With r2SCAN+U, we obtain for MnSnRuO6 (space group P42nm) a bulk elastic modulus of 213 GPa.